First-principles data

[RPBE on r²SCAN geometries] CoSi2 (cobalt disilicide) (Fm-3m, no. 225), Li in an interstitial position (Li_i) (remark: not checked against measurements): solution energy (against bulk Li) = -0.13 eV
[r²SCAN on r²SCAN+rVV10 geometries] Si30C10O55H30 model of organosilicate glass (SiCOH) with a methyl-to-silicon ratio of 1:3, one CO2 molecule, energetically preferred site in one glass model, centered 2.87 Å from the nearest atom of the unperturbed network, closest approach O–H at 2.83 Å (remark: not checked against measurements; the glass is a bond-switching model): solution energy (from the free gas, negative if bound) = -0.16 eV
[r2SCAN] Zn-atom interstitial in amorphous SiCN:H film material with hydrogen concentration of 21 at.%, charge q = +1, E_F − E_VBM = E_g/2, mean of the per-cell minimum-energy sites (remark: not checked against measurements; the glass is a bond-switching model; the guest binds to a flaw of the glass in some cells; charge or spin leaves the guest in some cells): solution energy (against bulk Zn) = 0.92 eV, solution energy (against a free Zn atom) = -0.55 eV
[PBE0-D3(BJ) on r²SCAN+rVV10 geometries] hydrogenated a-SiCN containing 39 atom % H (Si36N22C28H54 supercell), one NH3 molecule, energetically preferred site in one glass model, centered 2 Å from the nearest atom of the unperturbed network, closest approach N–H at 1.90 Å (remark: not checked against measurements; the glass is a bond-switching model): solution energy (from the free gas, negative if bound) = -0.60 eV
[DD-PBE0 on r²SCAN geometries] amorphous SiOCN with 11% H and one added Li atom, charge q = +1, E_F − E_VBM = E_g/2, mean of the per-cell minimum-energy sites (remark: not checked against measurements; the glass is a bond-switching model): solution energy (against a free Li atom) = -3.10 eV
[rev-vdW-DF2 on r²SCAN+rVV10 geometries] Si28B24N54C8H10 model of amorphous SiBCN with 8 at.% hydrogen, one He atom, energetically preferred site in one glass model, centered 3 Å from the nearest atom of the unperturbed network, closest approach He–H at 3.01 Å (remark: not checked against measurements; the glass is a bond-switching model): solution energy (from the free gas, negative if bound) = -0.06 eV
[r²SCAN on r²SCAN+rVV10 geometries] methylated silica glass (SiCOH) with three Si atoms for every two methyl groups (simulation cell Si27C18O45H54), one HF molecule, energetically preferred site in one glass model, centered 1.47 Å from the nearest atom of the unperturbed network, closest approach H–O at 1.62 Å (remark: not checked against measurements; the glass is a bond-switching model): solution energy (from the free gas, negative if bound) = -0.47 eV
[DD-PBE0 on r²SCAN geometries] extra Ru atom in H-free amorphous silicon oxycarbide with 9% C, charge q = +1, E_F − E_VBM = E_g/2, mean of the per-cell minimum-energy sites (remark: not checked against measurements; the glass is a bond-switching model; this method may prefer other sites): solution energy (against a free Ru atom) = -1.28 eV
[DD-PBE0 on r²SCAN geometries] In interstitial in a-Si4O5N2, charge q = +3, E_F − E_VBM = E_g/2, mean of the per-cell minimum-energy sites (remark: not checked against measurements; a learned potential made the glass): solution energy (against a free In atom) = 2.93 eV
[DD-PBE0 on r²SCAN geometries] an extra Ga atom in fluorosilicate glass (SiOF) with 7% F, charge 0, mean over cells' lowest sites (remark: not checked against measurements; the glass is a bond-switching model): solution energy (against a free Ga atom) = 0.01 eV
[r2SCAN] MoSi2 (molybdenum disilicide) (I4/mmm, no. 139), Ni incorporated on the Si sublattice (Ni_Si), chemical potentials bounded by the elemental phases or spontaneous vacancy formation, competing compounds not considered (remark: not checked against measurements; may not be converged with the cell's size): solution energy (Mo-rich, Ni from bulk Ni) = 0.92 eV, solution energy (Si-rich, Ni from bulk Ni) = 1.62 eV
[r2SCAN] Ti2AlN (P63/mmc, no. 194), Co incorporated on the Ti sublattice (Co_Ti) (remark: not checked against measurements): solution energy (against bulk Co and bulk Ti) = 2.64 eV
[r²SCAN+rVV10 on rescaled r²SCAN geometries] Ru2Al3 (I4/mmm, no. 139), V_Ru–F complex, F neighboring 5 Al, incl. Ru vacancy formation, μ_F from F2(g), μ_Ru from pure Ru (remark: not checked against measurements): solution energy (without zero-point energy) = -0.81 eV, solution energy (with zero-point energy from r2SCAN) = -0.80 eV
[r²SCAN+rVV10 on r²SCAN geometries] an extra K atom in borosilicate glass with four B to 15 Si, charge +1, Fermi level at mid-gap, mean over cells' lowest sites (remark: not checked against measurements; the glass is a bond-switching model): solution energy (against bulk K) = -2.60 eV, solution energy (against a free K atom) = -3.52 eV
[r²SCAN+rVV10 on rescaled r²SCAN geometries] RhAl (Pm-3m), interstitial B, most stable site, B next to 2 Rh and 4 Al, B taken from α-rhombohedral B (remark: not checked against measurements): solution energy (without zero-point energy) = 4.10 eV
[r²SCAN+rVV10 on rescaled r²SCAN geometries] Ta2N (P-31m), interstitial O, most stable site, O taken from O2 gas (remark: not checked against measurements): solution energy (without zero-point energy) = -1.93 eV, solution energy (with zero-point energy from r2SCAN) = -1.90 eV
[RPBE on r²SCAN geometries] MoN (molybdenum mononitride) (Pnma, no. 62), Cu incorporated on the N sublattice (Cu_N) (remark: not checked against measurements; the perfect host can distort, which makes this less sure): solution energy (against bulk Cu and N2) = 4.03 eV
[RPBE on r²SCAN geometries] Rh (rhodium metal) (Fm-3m, no. 225), substitutional Ru (Ru_Rh) (remark: not checked against measurements): solution energy (against bulk Ru) = 0.06 eV
[rev-vdW-DF2 on r²SCAN+rVV10 geometries] fluorine-doped silicate glass (SiOF) with 7 at% F (Si36F8O68 supercell), one Xe atom, energetically preferred site in one glass model, centered 3.17 Å from the nearest atom of the unperturbed network, closest approach Xe–O at 3.35 Å (remark: not checked against measurements; the glass is a bond-switching model): solution energy (from the free gas, negative if bound) = -0.22 eV
[RPBE on rescaled r²SCAN geometries] Mo3Si (trimolybdenum silicide) (Pm-3n, no. 223), V_Mo–O complex, O adjacent to 1 Si and 2 Mo, including the cost of creating the vacancy, H2O as O source with H2 as by-product, elemental reservoir for the removed Mo (remark: not checked against measurements): solution energy (without zero-point energy) = 3.38 eV, solution energy (with zero-point energy from r2SCAN) = 3.16 eV
[PBE0-D3(BJ) on r²SCAN+rVV10 geometries] amorphous Si:H at 10 at.% H concentration (cell composition H12Si108), one Ar atom, energetically preferred site in one glass model, centered 2.57 Å from the nearest atom of the unperturbed network, closest approach Ar–H at 2.65 Å (remark: not checked against measurements; a learned potential made the glass): solution energy (from the free gas, negative if bound) = -0.21 eV
[r2SCAN] WC (P-6m2), interstitial Li (remark: not checked against measurements): solution energy (against bulk Li) = 2.54 eV
[optB86b-vdW on r²SCAN geometries] Nb2N (P-31m), Ni on N's site, the lowest of the inequivalent sites, rich limits set by the pure elements or spontaneous vacancies, ignoring other compounds (remark: not checked against measurements): solution energy (Nb-rich, Ni from bulk Ni) = 2.31 eV, solution energy (N-rich, Ni from bulk Ni) = 5.46 eV
[optB86b-vdW on r²SCAN geometries] Ti5Si3 (pentatitanium trisilicide) (P63/mcm, no. 193), Mo incorporated on the Si sublattice (Mo_Si) (remark: not checked against measurements): solution energy (against bulk Mo and bulk Si) = 2.99 eV